MgZn3Se4 (space group P-43m), Zr on Mg's site, an ordered alloy, with the pure elements as reservoirs; HSE06 (remark: a hybrid suits this metal reservoir poorly; not checked against measurements); defect formation enthalpy with the Fermi energy at midgap 0.89 eV; stable charge state q at midgap EF 2 e; defect formation energy of the +2 charge state for EF at the valence band edge -1.75 eV; defect formation energy of the +1 charge state for EF at the valence band edge -0.27 eV; defect formation energy of the 0 charge state for EF at the valence band edge 2.15 eV
Dy2O3 (space group #206), substitutional Nb impurity at the Dy site, at the 8a Wyckoff position, CN = 6 (O), d_avg = 2.28 Å, Δμi = 0 for all exchanged species, referenced to the pure elements; HSE06 (remark: a hybrid suits this metal reservoir poorly; the guest's 4f shell is frozen; not checked against measurements); defect formation enthalpy with the Fermi energy at midgap 1.23 eV; stable charge state q at midgap EF 2 e; defect formation energy of the +2 charge state for EF at the valence band edge -4.23 eV; defect formation energy of the +1 charge state for EF at the valence band edge -0.63 eV; defect formation energy of the 0 charge state for EF at the valence band edge 3.90 eV; defect formation energy of the -1 charge state for EF at the valence band edge 9.05 eV
InAlP2 (space group P-4m2), Br on P's site, with the pure elements as reservoirs; r2SCAN with HSE06 band edges (remark: not checked against measurements); defect formation enthalpy with the Fermi energy at midgap 1.14 eV; stable charge state q at midgap EF 2 e
ordered AlSb0.5As0.5 (space group #115), substitutional Cr impurity at the Al site, atomically ordered alloy, each species in equilibrium with its pure elemental phase; rev-vdW-DF2 with HSE06 band edges (remark: not checked against measurements); defect formation enthalpy with the Fermi energy at midgap 1.91 eV; stable charge state q at midgap EF 0.00 e
ordered In0.75Al0.25As (space group #215), Ar in an interstitial position, atomically ordered alloy, each species in equilibrium with its pure elemental phase; rev-vdW-DF2 with HSE06 band edges (remark: a lower state may be missing; not checked against measurements); defect formation enthalpy with the Fermi energy at midgap 3.15 eV; stable charge state q at midgap EF 0.00 e
ordered Mg0.75Cd0.25Te (space group #215), substitutional Zn impurity at the Cd site, atomically ordered alloy, each species in equilibrium with its pure elemental phase; HSE06 (remark: not checked against measurements); defect formation enthalpy with the Fermi energy at midgap -0.01 eV; stable charge state q at midgap EF 0.00 e; defect formation energy of the 0 charge state for EF at the valence band edge -0.01 eV
ordered GeSe0.75S0.25 (space group #2), substitutional Na impurity at the Ge site, ordered alloy, site 2i, nearest neighbors S ×1 and Se ×2, mean distance 2.53 Å, μ set to pure-element values; HSE06 (remark: not checked against measurements); defect formation enthalpy with the Fermi energy at midgap -1.67 eV; stable charge state q at midgap EF -1 e; defect formation energy of the -1 charge state for EF at the valence band edge -0.94 eV
ordered Ga0.25Al0.75P (space group #215), substitutional Mg impurity at the Al site, atomically ordered alloy, each species in equilibrium with its pure elemental phase; HSE06 (remark: not checked against measurements); defect formation enthalpy with the Fermi energy at midgap 0.84 eV; stable charge state q at midgap EF -1 e; defect formation energy of the -1 charge state for EF at the valence band edge 2.00 eV
clausthalite (PbSe), substitutional Cu impurity at the Pb site, chemical potentials referenced to the elemental phases; rev-vdW-DF2 with HSE06 band edges (remark: not checked against measurements); defect formation enthalpy with the Fermi energy at midgap 1.35 eV; stable charge state q at midgap EF -1 e
PbZrO3 (space group Pbam), vanadium (V, which isn't a vacancy) on Pb's site, on the 4h site with 8 O neighbours at a mean 2.73 Å, with the pure elements as reservoirs; rev-vdW-DF2 with HSE06 band edges (remark: not checked against measurements); defect formation enthalpy with the Fermi energy at midgap -0.99 eV; stable charge state q at midgap EF 2 e
rhombohedral Bi2Se3 (space group #166), substitutional Sc impurity at the Bi site, chemical potentials referenced to the elemental phases; HSE06 (remark: a hybrid suits this metal reservoir poorly; not checked against measurements); defect formation enthalpy with the Fermi energy at midgap -3.81 eV; stable charge state q at midgap EF 0.00 e; defect formation energy of the 0 charge state for EF at the valence band edge -3.81 eV
BiSbTe3 (space group P2/m), Re on Sb's site, an ordered alloy, with the pure elements as reservoirs; r2SCAN+rVV10 with HSE06 band edges (remark: an unsure finite-size correction; not checked against measurements); defect formation enthalpy with the Fermi energy at midgap 1.83 eV; stable charge state q at midgap EF 1 e
ordered Hf0.5Zr0.5O2 (space group #2), substitutional Rh impurity at the Zr site, atomically ordered alloy, each species in equilibrium with its pure elemental phase; HSE06 (remark: a hybrid suits this metal reservoir poorly; not checked against measurements); defect formation enthalpy with the Fermi energy at midgap 9.00 eV; stable charge state q at midgap EF -1 e; defect formation energy of the +1 charge state for EF at the valence band edge 9.00 eV; defect formation energy of the 0 charge state for EF at the valence band edge 9.93 eV; defect formation energy of the -1 charge state for EF at the valence band edge 11.72 eV; defect formation energy of the -2 charge state for EF at the valence band edge 15.82 eV
ordered AlSb0.75As0.25 (space group #215), substitutional Ru impurity at the Al site, atomically ordered alloy, each species in equilibrium with its pure elemental phase; r2SCAN+rVV10 with HSE06 band edges (remark: not checked against measurements); defect formation enthalpy with the Fermi energy at midgap 2.46 eV; stable charge state q at midgap EF 0.00 e
InAl3As4 (space group P-43m), Ni on In's site, an ordered alloy, with the pure elements as reservoirs; HSE06 (remark: a hybrid suits this metal reservoir poorly; not checked against measurements); defect formation enthalpy with the Fermi energy at midgap 0.93 eV; stable charge state q at midgap EF -1 e; defect formation energy of the 0 charge state for EF at the valence band edge 1.60 eV; defect formation energy of the -1 charge state for EF at the valence band edge 2.01 eV; defect formation energy of the -2 charge state for EF at the valence band edge 3.71 eV
ordered GeSe0.25S0.75 (space group #2), substitutional Cr impurity at the Ge site, ordered alloy, site 2i, nearest neighbors S ×2 and Se ×1, mean distance 2.48 Å, μ set to pure-element values; HSE06 (remark: a hybrid suits this metal reservoir poorly; not checked against measurements); defect formation enthalpy with the Fermi energy at midgap -0.92 eV; stable charge state q at midgap EF 0.00 e; defect formation energy of the +1 charge state for EF at the valence band edge -0.96 eV; defect formation energy of the 0 charge state for EF at the valence band edge -0.92 eV; defect formation energy of the -1 charge state for EF at the valence band edge 0.54 eV; defect formation energy of the -2 charge state for EF at the valence band edge 2.04 eV